compound  case  functional  remark  Gibbs energy of the eighth transition state relative to the separated reactants (H transfer, 25 °C) [kJ/mol]
Ge(OH)3-SiH3 Ge-Si bond oxidation by peracetic acid (PAA) with HF in water, cluster model of SiGe  microsolvated by 3 additional waters, 1 M etchant with its components preassociated, oxidation via a stepwise route  LC-ωPBE-D3(BJ)/SMD//B3LYP-D4  this method missed its lab check; the vibrations don't confirm a saddle  31.6